Formula	Space group	Case	Theory	Remark	Result
BaScIn2	P4/mmm	-	DFT (r2SCAN)	-	calculated density 5.833 g/cm³; average nearest-neighbor distance ⟨d_NN⟩ 3.247 Å; lattice parameter a 3.814 Å; lattice constant c 8.059 Å; average distance from the Sc site to its 8 nearest neighbors 3.113 Å
HfTi4Mn	C2/m	(001) in-plane biaxial strain of -2.4%	DFT-PBEsol	-	theoretical E_gap 0.00 eV
barium aluminum niobate	Fm-3m	-	DFT-PBEsol	doubtful	harmonic mean of the directional hole effective masses 1.197 m_e
LaLuZrGa2	I-4m2	under 2 GPa	DFT-PBEsol	-	theoretical E_gap 0.00 eV